First-principles data

* Ni3Sn-type Ni3In, +1.5% biaxial strain in the (11-20) plane: PBEsol density of states N(E) averaged over approximately EF ± 0.2 eV 1.134 states/eV per atom, spin polarization near EF -40.99 %, highest spin moment of any atom 0.195 Bohr magnetons, strain energy per atom 4.883 meV per atom, average in-plane normal stress (+ tensile, − compressive) 4.066 GPa
* TaSi (Cmcm): MACE-MPA-0 (machine-learned potential) (remark: without LO-TO splitting) ω_max(Γ) 416 cm^-1
* rhombohedral Br6 Cu2 Te1 (R-3, rhombohedral): rVV10 (remark: doubtful) directionally averaged hole effective mass (harmonic mean) 1.988 m0
* rhombohedral ordered Cd0.2Zn0.8Se0.4Te0.6 (R3m, rhombohedral): PET-OMat-S (machine-learned potential) cell volume per atom 28.4 Å³ per atom
* trigonal N1 Ti2 (P-3m1, trigonal), on the lattice of Hf2N: r2SCAN (remark: without LO-TO splitting) ω_max(Γ) 448 cm^-1
* tetragonal Ag4 Ca1 Zn2 (I4/mmm, tetragonal): MACE-MPA-0 (machine-learned potential) cell volume per atom 19.1 Å³ per atom
* trigonal Nb1 Pt2 S3 Se3 (P3m1, trigonal): optB86b-vdW density of states N(E) averaged over approximately EF ± 0.2 eV 0.298 states/eV per atom
* orthorhombic Au1 Cs1 Te2 Zn1 (Cmme, orthorhombic): r2SCAN+D4 (remark: doubtful) me* 0.30 m0
* rhombohedral ordered SnS0.25Se0.75 (R-3m, rhombohedral), -1.2% uniaxial strain along [1-100]: PET-OMAD-S (machine-learned potential) wavenumber of the lowest-lying optical phonon at the Brillouin zone centre (negative if imaginary) 26.17 cm^-1
* Hf4VS6Se4 (P3m1): PBEsol+DMFT largest persistent d-electron local moment in the paramagnet 1.130 Bohr magnetons, instantaneous d-shell moment (maximum over sites) 2.005 Bohr magnetons, quasiparticle mass enhancement factor m*/mb 2.078
* Mg2NiGa3 (Pmm2): r2SCAN crystallographic density Dx 5.292 g/cc, mean nearest-neighbour distance 2.526 Å, lattice parameter along the a axis 3.170 Å, b lattice parameter 4.205 Å, lattice parameter c 7.451 Å, mean Ni-site bond distance (CN = 11) 2.764 Å
* rhombohedral ordered Ga0.8Al0.2As0.6Sb0.4 (R3m, rhombohedral), +2.4% biaxial strain in the (10-10) plane, other dimensions held: PBEsol (remark: without LO-TO splitting) ω_max(Γ) 336 cm^-1
* tetragonal B1 Hf1 In1 Ti2 (P4/mmm, tetragonal): BEEF-vdW cell volume per atom 17.4 Å³ per atom
* cubic O3 Pb1 Si1 (Pm-3m, cubic), -1.5% biaxial strain in the (001) plane: r2SCAN (remark: without LO-TO splitting) ω_max(Γ) 598 cm^-1
* hexagonal Cs1 Lu1 O2 (P6_3/mmc, hexagonal): MACE-MPA-0 (machine-learned potential) cell volume per atom 17.9 Å³ per atom
* Mg3ZnSe2Te2 (R3m): PBEsol cell volume per atom 28.3 Å³ per atom